* cobalt monosilicide (CoSi) (space group P2_13, no. 198), sulfur trapped by the cobalt vacancy: RPBE on rescaled r²SCAN geometries (remark: not checked against measurements; the small cell strains the interstitial, raising its energy) log10 of the vacancies per host atom needed to trap half of the S (100 °C) -41.2, log10 of the vacancies per host atom needed to trap half of the S (400 °C) -23.2, log10 of the vacancies per host atom needed to trap half of the S (800 °C) -14.8